Calculated properties

We ran HSE06 ΔSCF on r2SCAN+rVV10 geometries on a C atom (in C11H24HfN3; bonded to H, 2 C and Hf; one of 5 alike) of reacted HfCp(NMe2)3 (split into C9H17HfN2 (on O) and C2H7N (with H from the slab, with no bond to the surface)) on amorphous HfO₂ with 6.7 OH groups/nm² (adsorbate coverage of 0.84 per nm²) (remark: not checked against measurements; one small patch, and a learned potential made the glass; other products may be lower) and found that its ΔEB(C 1s) vs. C bonded to H, 2 C and Hf in HfCp(NMe2)3(g) is -1.67 eV.

We ran r2SCAN ΔSCF on r2SCAN+rVV10 geometries on a C atom (in C5H9O2; bonded to 4 C) of reacted tBuCOOH (split into C5H9O2 (on Si) and H (on O)) on dehydrated amorphous SiO₂ surface exposing strained silicon atoms and bearing 1.4 free OH groups per square nanometer (adsorbate coverage of 0.69 per nm²) (remark: not checked against measurements; one small patch, and a learned potential made the glass; the surface is metastable, as it has a lower form; other products may be lower) and found that its core-level C 1s binding-energy shift (relative to C bonded to 4 C in gaseous tBuCOOH) is 0.06 eV, its initial-state part of the C 1s shift (relative to C bonded to 4 C in gaseous tBuCOOH) is 0.69 eV and its final-state (screening) part of the C 1s shift (relative to C bonded to 4 C in gaseous tBuCOOH) is -0.63 eV.

When a C atom (bonded to 2 H and C, and to 3 Mo of the surface) of intact adsorbed C2H4 on clean (110) surface of molybdenum (adsorbate coverage of 0.89 per nm²) is calculated with RPBE ΔSCF on r2SCAN+rVV10 geometries (remark: not checked against measurements; at best metastable, as a reacted form is lower), the C 1s binding energy shift with respect to C bound to 2 H and another C in gaseous C₂H₄ (adsorbate-free surface's work function added) is -1.98 eV.

We ran RPBE ΔSCF on r2SCAN+rVV10 geometries on a C atom (in CH3Zn; bonded to 3 H and Zn, and to Ni of the surface) of reacted ZnMe2 (split into CH3Zn (on Ni and Si) and CH3 (on Si)) on pristine (010) facet of Pnma NiSi (smallest lattice constant b) (adsorbate coverage of 0.89 per nm²) (remark: not checked against measurements; the thin slab distorts; the surface is metastable, as it has a lower form; other products may be lower) and found that its core-level C 1s binding-energy shift (relative to C bonded to 3 H and Zn in gaseous ZnMe2, after adding the adsorbate-free surface's work function) is -1.65 eV.

When a C atom (in C4H12NSi; bonded to 3 H and Si; one of 2 alike) of reacted SiMe2(NMe2)2 (split into C4H12NSi (on Al and O) and C2H6N (on Al)) on bare α-Al2O3(0001) (coverage 0.73 per nm²) is calculated with PBEsol ΔSCF on r2SCAN+rVV10 geometries (remark: not checked against measurements; other products may be lower), the ΔBE(C 1s) relative to C bonded to 3 H and 1 Si in Me2Si(NMe2)2(g) is -0.55 eV.

We ran r2SCAN ΔSCF on r2SCAN+rVV10 geometries on a C atom (in C3H6O2; bonded to 2 H and 2 C) of reacted EtCOOH (inserted into a surface Si-Si bond) on Si(100)-(2×1) with two Cl atoms per dimer, one at each end (adsorbate coverage of 0.85 per nm²) (remark: not checked against measurements; other products may be lower) and found that its core-level C 1s binding-energy shift (relative to C bonded to 2 H and 2 C in gaseous EtCOOH) is -1.24 eV, its initial-state part of the C 1s shift (relative to C bonded to 2 H and 2 C in gaseous EtCOOH) is 0.56 eV and its final-state (screening) part of the C 1s shift (relative to C bonded to 2 H and 2 C in gaseous EtCOOH) is -1.80 eV.

We ran PBEsol ΔSCF on r2SCAN+rVV10 geometries on a C atom (bonded to 3 H and Ga; C-Ga 2.03 Å) of intact adsorbed GaMe3 on (2×2)-O_hcp/Ru(0001) at θ_O = 0.25 (adsorbate coverage of 0.99 per nm²) (remark: not checked against measurements; at best metastable, as a reacted form is lower) and found that its C 1s core-level shift relative to C bonded to 3 H and Ga in gas-phase GaMe3, with the work function of the adsorbate-free surface added is -1.52 eV.